Simulation summary

Formula; Space group; System; Method; Remark; Result
Cl diffusion along the coincidence interface of Cu(111) with N-terminated wurtzite AlN(000-1); -; matched at 13:9 surface cells, rotated by 13.9°, AlN strained by -2.2% and -2.2%; PBEsol; "the same calculation in r2SCAN missed its lab check; an idealized interface; the cell's two interfaces act on each other across the thin layer"; "total activation energy for diffusion along [1̄01] 0.80 eV; total activation energy for diffusion along [12̄1] 0.80 eV; activation energy in the easiest direction minus the bulk value -0.79 eV; Q_gb,min − Q_bulk + E_seg -2.39 eV"
water-induced Si–C bond rupture in a low-κ organosilicate modeled as a Si(OH)₃-CH₃ cluster in aqueous solution; -; 4 further explicit waters, in pure water, an alternative to the lowest path found, dissociative path; r2SCAN-D4/SMD//B3LYP-D4; "this method missed its lab check; rough, as a constrained structure stands in for a saddle"; Gibbs energy of activation at 25 °C taken as the largest increase from the reactants or any preceding minimum 180.2 kJ mol⁻¹
amorphous GeSe network; -; reaction Ge-Ge + HF → Ge-F + H-Ge of one molecule with one Ge-Ge bond, at one 2.53 Å bond picked as typical, with the attacked Ge bonded to 2 Se and 2 Ge, and the leaving Ge to 2 Se and 2 Ge at angles of 95°, 108° and 139° to the bond; r2SCAN+rVV10; "not checked against measurements; a learned potential made the glass"; energy of the pre-reaction complex relative to the gas-phase molecule and the bare glass -0.28 eV
clean alpha-Al₂O₃ (0001); -; "etch step *AlBr + *O + HBr(g) → *AlBr-Br + *O-H (HBr splitting its H-Br bond; once the site has reacted with 1 HBr), 1.37 nm² cell"; r2SCAN+rVV10; -; zero-point energy correction to the adsorption energy prior to reaction 0.03 eV
W(110) surface carrying 3.5 adsorbed nitrogen atoms per nm², with no termination before adsorption; -; reaction N(g) → N(surface), 0.85 nm² cell; rev-vdW-DF2//r2SCAN+rVV10; r2SCAN+rVV10 missed its lab check; ΔE_r averaged over coverage from 0 to this value -7.23 eV
melt-quenched amorphous InGaZnO₄ (quench rate 3 K/ps); -; "O atom (bonded to 1 In, 2 Ga and 1 Zn; 3.14 Å from the defect) at an O vacancy (charge +2; the missing O was bonded to 1 In and 1 Ga; nearest metals In at 2.3 Å, Zn at 2.9 Å, Ga at 3.1 Å, In at 3.2 Å and In at 3.3 Å)"; r2SCAN; "such values missed their lab check; a learned potential made the glass; includes a lasting rearrangement of the glass"; "C_Q (e²qQ/h) of ¹⁷O 2.94 MHz; η_Q 0.35"
ordered Mg₀.₅Zn₀.₅O; Pmc2₁; Ru_Mg, an ordered alloy; HSE06; -; "zero-phonon line for hole capture in charge state 0 2.74 eV; reorganisation energy λ for hole capture by a centre of charge 0 0.96 eV; mean phonon energy E_ph for capture of a hole by the 0 charge state 60 meV; lower limit of the Huang-Rhys parameter for hole capture at q = 0 16.1; classical barrier for nonradiative hole capture in charge state 0 0.82 eV; peak emission energy E_em for hole capture at charge 0 (if radiative) 1.77 eV"
wurtzite AlN; P6₃mc; Ti_Al–Be_Al, charge -1, spin 1/2, about Cs symmetry, nucleus: Al with 4 N at 1.85 to 1.90 Å, 3.22 Å from the atom with the most spin, mean of 2 alike; r2SCAN on HSE06 geometries; the isotropic part lacks core polarization; "isotropic component of the aluminum-27 hyperfine interaction 10.1 MHz; ²⁷Al anisotropic hyperfine constant b (A∥ = a + 2b) 0.90 MHz"
adsorbate-free Ag(111) surface; -; ordered monolayer of the alkyne C8H6 (R-C≡CH → RCC* + ½ H2, R = phenyl), 3.47 molecules per nm², 1 per cell; rev-vdW-DF2; "this kind of calculation missed its lab check; such tilts were far too large"; chain tilt θ_t away from the perpendicular to the surface 37 deg
ordered Hf₀.₅Zr₀.₅O₂; Pc; V_O–Sc_Hf, on the O site with 2 Hf + 2 Zr neighbours at a mean 2.19 Å, net spin 0 μB at charge -1 and 1 μB at charge -2; HSE06; "the pair isn't bound at some charges; such energies were too low in their lab check"; vertical optical transition energy for electron ionization at q = -2 1.11 eV
BN; F4̄3m; V_N–Si_B, charge -1, spin 1/2, about C1 symmetry, nucleus: B with 4 N at 1.54 to 1.57 Å, 2.48 Å from the atom with the most spin; HSE06; -; "nuclear quadrupole coupling constant of ¹¹B -0.14 MHz; N↑ − N↓ in the atom's Voronoi cell 0.014 electrons; l = 0 projected spin population in the atom's PAW sphere 0.003 electrons; local p-channel spin population (PAW-sphere projection) 0.009 electrons"
SiF₄* ⟶ SiF₃* + F* on a 10.1 nm⁻² Si-precovered, Si-terminated PtSi(011) surface (b < a < c); -; 1.58 nm² cell; optB88-vdW//rev-vdW-DF2; not checked against measurements; ΔE of reaction with adsorbates at infinite separation -0.71 eV